Relaxed structures from a DFT study of trisilylamine adsorbed on Si(110), with one H on each top Si atom

They can include metastable forms and reference structures, such as a clean host or a free molecule. Learned potentials proposed many of the starting structures, and made any amorphous part.

A slab (H33NSi63), relaxed in r2SCAN+rVV10 with the first 24 atoms held:
97
Lattice="11.531 0 0 0 10.8715 0 0 0 31" pbc="T T F"
H 0 0.874 5
H 3.844 0.874 5
H 7.687 0.874 5
H 1.922 3.203 5
H 5.766 3.203 5
H 9.609 3.203 5
H 0 6.309 5
H 3.844 6.309 5
H 7.687 6.309 5
H 1.922 8.639 5
H 5.766 8.639 5
H 9.609 8.639 5
Si 0 0 6.214
Si 3.844 0 6.214
Si 7.687 0 6.214
Si 1.922 4.077 6.214
Si 5.766 4.077 6.214
Si 9.609 4.077 6.214
Si 0 5.436 6.214
Si 3.844 5.436 6.214
Si 7.687 5.436 6.214
Si 1.922 9.513 6.214
Si 5.766 9.513 6.214
Si 9.609 9.513 6.214
Si 0 1.36 8.128
Si 3.844 1.359 8.129
Si 7.687 1.359 8.13
Si 1.922 2.718 8.129
Si 5.766 2.717 8.129
Si 9.609 2.718 8.129
Si 0 6.794 8.13
Si 3.844 6.795 8.128
Si 7.687 6.795 8.129
Si 1.922 8.153 8.127
Si 5.766 8.154 8.127
Si 9.609 8.153 8.127
Si 0 0.003 10.047
Si 1.923 4.075 10.049
Si 9.607 4.075 10.049
Si 0 5.432 10.048
Si 3.845 5.433 10.045
Si 7.686 5.433 10.046
Si 1.922 9.516 10.044
Si 5.766 9.516 10.043
Si 9.609 9.515 10.044
Si 3.844 0.003 10.051
Si 7.687 0.003 10.051
Si 5.766 4.072 10.05
Si 0 1.365 11.967
Si 3.844 1.354 11.979
Si 7.686 1.354 11.979
Si 1.925 2.72 11.972
Si 5.765 2.719 11.977
Si 9.606 2.72 11.973
Si 0 6.793 11.964
Si 3.844 6.795 11.96
Si 7.687 6.795 11.963
Si 1.921 8.153 11.958
Si 5.765 8.154 11.956
Si 9.61 8.152 11.958
Si 1.923 4.091 13.882
Si 5.765 4.093 13.887
Si 9.608 4.092 13.882
Si 0 5.432 13.88
Si 3.843 5.438 13.878
Si 7.687 5.437 13.88
Si 1.914 9.513 13.871
Si 5.765 9.508 13.873
Si 9.618 9.513 13.87
Si 3.842 10.85 13.891
Si 7.689 10.848 13.889
Si 0 10.865 13.871
H 7.69 0.847 15.104
H 0 0.86 15.089
H 3.844 0.851 15.105
H 1.926 3.219 15.096
H 5.765 3.209 15.092
H 9.606 3.22 15.097
H 0.001 6.308 15.092
H 3.837 6.33 15.078
H 7.693 6.328 15.083
H 1.884 8.622 15.069
H 5.762 8.6 15.061
H 9.646 8.625 15.071
H 7.918 8.731 16.765
H 3.707 9.192 16.751
H 5.594 5.304 16.87
H 6.219 10.306 17.488
H 3.192 7.007 17.685
N 5.674 7.785 17.829
Si 6.894 9.019 17.798
Si 4.001 8.242 17.851
H 7.605 6.049 18.001
Si 6.121 6.118 17.993
H 3.627 8.893 19.133
H 7.583 9.141 19.109
H 5.6 5.542 19.259

A slab (H33NSi63), relaxed in r2SCAN+rVV10 with the first 24 atoms held:
97
Lattice="11.531 0 0 0 10.8715 0 0 0 31" pbc="T T F"
H 0 0.874 5
H 3.844 0.874 5
H 7.687 0.874 5
H 1.922 3.203 5
H 5.766 3.203 5
H 9.609 3.203 5
H 0 6.309 5
H 3.844 6.309 5
H 7.687 6.309 5
H 1.922 8.639 5
H 5.766 8.639 5
H 9.609 8.639 5
Si 0 0 6.214
Si 3.844 0 6.214
Si 7.687 0 6.214
Si 1.922 4.077 6.214
Si 5.766 4.077 6.214
Si 9.609 4.077 6.214
Si 0 5.436 6.214
Si 3.844 5.436 6.214
Si 7.687 5.436 6.214
Si 1.922 9.513 6.214
Si 5.766 9.513 6.214
Si 9.609 9.513 6.214
Si 0 1.359 8.129
Si 3.844 1.359 8.129
Si 7.688 1.359 8.129
Si 1.922 2.717 8.128
Si 5.766 2.718 8.129
Si 9.609 2.718 8.129
Si 0 6.796 8.127
Si 3.844 6.796 8.127
Si 7.688 6.795 8.127
Si 1.922 8.155 8.13
Si 5.766 8.154 8.129
Si 9.609 8.154 8.129
Si 3.846 0.002 10.049
Si 7.688 0.003 10.05
Si 11.53 0.002 10.05
Si 1.922 4.074 10.047
Si 5.766 4.076 10.049
Si 9.609 4.076 10.049
Si 0.001 5.434 10.044
Si 3.843 5.434 10.043
Si 7.688 5.434 10.043
Si 1.922 9.516 10.049
Si 5.767 9.514 10.048
Si 9.608 9.514 10.049
Si 3.847 1.359 11.97
Si 7.688 1.362 11.972
Si 11.528 1.359 11.972
Si 1.923 2.713 11.966
Si 5.766 2.724 11.975
Si 9.609 2.725 11.976
Si 0.002 6.795 11.96
Si 3.843 6.792 11.961
Si 7.687 6.793 11.96
Si 1.923 8.155 11.966
Si 5.765 8.15 11.964
Si 9.609 8.152 11.966
Si 1.923 4.081 13.874
Si 5.766 4.094 13.889
Si 9.613 4.1 13.888
Si 0.011 5.434 13.872
Si 3.838 5.431 13.874
Si 7.687 5.437 13.878
Si 1.921 9.52 13.88
Si 5.764 9.513 13.877
Si 9.608 9.515 13.88
Si 3.845 10.86 13.88
Si 7.685 10.856 13.875
Si 11.528 10.861 13.881
H 3.85 0.861 15.094
H 7.681 0.858 15.088
H 11.526 0.862 15.095
H 1.921 3.212 15.091
H 5.771 3.212 15.097
H 9.613 3.223 15.099
H 0.039 6.322 15.073
H 3.815 6.322 15.073
H 7.683 6.344 15.067
H 1.922 8.646 15.093
H 5.766 8.637 15.09
H 9.606 8.638 15.093
H 9.699 6.226 16.732
H 5.52 5.531 16.764
H 8.191 2.205 16.978
H 7.074 7.187 17.624
H 10.355 4.112 17.733
N 7.818 4.7 17.807
Si 6.504 5.832 17.832
H 6.031 2.812 17.906
Si 9.451 5.285 17.85
Si 7.499 3.007 18.015
H 5.788 5.806 19.134
H 9.747 5.992 19.123
H 7.949 2.526 19.347

A slab (H33NSi63), relaxed in r2SCAN+rVV10 with the first 24 atoms held:
97
Lattice="11.531 0 0 0 10.8715 0 0 0 31" pbc="T T F"
H 0 0.874 5
H 3.844 0.874 5
H 7.687 0.874 5
H 1.922 3.203 5
H 5.766 3.203 5
H 9.609 3.203 5
H 0 6.309 5
H 3.844 6.309 5
H 7.687 6.309 5
H 1.922 8.639 5
H 5.766 8.639 5
H 9.609 8.639 5
Si 0 0 6.214
Si 3.844 0 6.214
Si 7.687 0 6.214
Si 1.922 4.077 6.214
Si 5.766 4.077 6.214
Si 9.609 4.077 6.214
Si 0 5.436 6.214
Si 3.844 5.436 6.214
Si 7.687 5.436 6.214
Si 1.922 9.513 6.214
Si 5.766 9.513 6.214
Si 9.609 9.513 6.214
Si 0 1.36 8.129
Si 3.844 1.36 8.129
Si 7.687 1.36 8.128
Si 1.922 2.718 8.129
Si 5.765 2.719 8.129
Si 9.609 2.718 8.129
Si 0 6.795 8.129
Si 3.844 6.795 8.129
Si 7.687 6.794 8.13
Si 1.922 8.153 8.127
Si 5.766 8.153 8.128
Si 9.609 8.153 8.128
Si 0 0.001 10.048
Si 3.844 0.001 10.049
Si 7.687 0.003 10.047
Si 1.923 4.074 10.049
Si 5.764 4.076 10.05
Si 9.611 4.076 10.048
Si 0.001 5.435 10.048
Si 3.843 5.435 10.049
Si 7.688 5.433 10.049
Si 1.922 9.514 10.043
Si 5.766 9.514 10.045
Si 9.608 9.515 10.044
Si 0 1.354 11.973
Si 3.843 1.352 11.976
Si 7.688 1.364 11.967
Si 1.922 2.715 11.971
Si 5.763 2.718 11.972
Si 9.612 2.719 11.97
Si -0.001 6.798 11.965
Si 3.843 6.797 11.967
Si 7.688 6.794 11.967
Si 1.921 8.156 11.961
Si 5.767 8.153 11.961
Si 9.608 8.157 11.962
Si 1.919 4.091 13.876
Si 5.763 4.088 13.882
Si 9.611 4.088 13.88
Si 3.842 5.433 13.88
Si 7.686 5.428 13.88
Si 11.53 5.435 13.877
Si 1.92 9.512 13.878
Si 5.776 9.515 13.873
Si 9.605 9.519 13.875
Si 3.847 10.849 13.887
Si 0.001 10.858 13.887
Si 7.689 10.868 13.875
H 0.007 0.87 15.094
H 3.847 0.855 15.097
H 7.686 0.865 15.091
H 1.914 3.217 15.088
H 5.761 3.214 15.096
H 9.614 3.215 15.094
H 0.001 6.311 15.09
H 3.84 6.309 15.093
H 7.687 6.302 15.093
H 1.914 8.607 15.067
H 5.803 8.629 15.075
H 9.584 8.629 15.075
H 3.909 8.673 16.737
H 11.292 9.498 16.767
H 2.559 1.89 17.005
H 1.27 7.806 17.637
H 4.637 10.785 17.693
Si 0.739 9.179 17.835
Si 3.7 9.642 17.839
N 2.084 10.274 17.797
H 0.353 1.344 17.867
Si 1.811 1.103 18.014
H 3.987 8.95 19.122
H 0.028 9.236 19.139
H 2.238 1.558 19.363

A slab (H33NSi63), relaxed in r2SCAN+rVV10 with the first 24 atoms held:
97
Lattice="11.531 0 0 0 10.8715 0 0 0 31" pbc="T T F"
H 0 0.874 5
H 3.844 0.874 5
H 7.687 0.874 5
H 1.922 3.203 5
H 5.766 3.203 5
H 9.609 3.203 5
H 0 6.309 5
H 3.844 6.309 5
H 7.687 6.309 5
H 1.922 8.639 5
H 5.766 8.639 5
H 9.609 8.639 5
Si 0 0 6.214
Si 3.844 0 6.214
Si 7.687 0 6.214
Si 1.922 4.077 6.214
Si 5.766 4.077 6.214
Si 9.609 4.077 6.214
Si 0 5.436 6.214
Si 3.844 5.436 6.214
Si 7.687 5.436 6.214
Si 1.922 9.513 6.214
Si 5.766 9.513 6.214
Si 9.609 9.513 6.214
Si 0 1.359 8.129
Si 3.844 1.359 8.129
Si 7.687 1.359 8.129
Si 1.922 2.717 8.129
Si 5.766 2.717 8.129
Si 9.61 2.717 8.128
Si 0 6.796 8.128
Si 3.844 6.796 8.127
Si 7.688 6.796 8.128
Si 1.922 8.154 8.129
Si 5.765 8.154 8.129
Si 9.609 8.155 8.13
Si 0.002 0.001 10.05
Si 3.844 0.003 10.05
Si 7.686 0.001 10.049
Si 1.922 4.076 10.049
Si 5.766 4.076 10.049
Si 9.61 4.074 10.047
Si 0 5.434 10.044
Si 3.844 5.434 10.043
Si 7.688 5.434 10.044
Si 1.923 9.513 10.049
Si 5.765 9.514 10.048
Si 9.609 9.516 10.049
Si 0.003 1.359 11.972
Si 3.844 1.362 11.971
Si 7.685 1.358 11.97
Si 1.923 2.725 11.976
Si 5.765 2.723 11.974
Si 9.609 2.713 11.967
Si 3.845 6.792 11.96
Si 7.689 6.792 11.961
Si 11.53 6.795 11.961
Si 1.922 8.151 11.967
Si 5.767 8.15 11.964
Si 9.609 8.155 11.967
Si 1.919 4.1 13.888
Si 5.766 4.092 13.889
Si 9.608 4.081 13.874
Si 3.845 5.437 13.878
Si 7.693 5.43 13.875
Si 11.521 5.433 13.873
Si 1.924 9.515 13.88
Si 5.767 9.513 13.877
Si 9.611 9.52 13.88
Si 0.003 10.861 13.882
Si 3.846 10.856 13.875
Si 7.686 10.86 13.88
H 0.006 0.862 15.096
H 3.852 0.858 15.088
H 7.682 0.861 15.095
H 1.919 3.223 15.099
H 5.76 3.209 15.096
H 9.611 3.212 15.091
H 3.851 6.343 15.067
H 7.716 6.321 15.074
H 11.493 6.321 15.074
H 1.926 8.639 15.093
H 5.765 8.637 15.09
H 9.61 8.646 15.093
H 1.846 6.232 16.735
H 6.019 5.481 16.765
H 3.288 2.186 16.992
H 4.489 7.156 17.631
H 1.165 4.123 17.729
N 3.708 4.678 17.803
Si 2.084 5.284 17.85
Si 5.039 5.792 17.833
H 5.47 2.765 17.888
Si 4.006 2.982 18.015
H 5.753 5.75 19.135
H 1.797 5.99 19.125
H 3.568 2.514 19.356
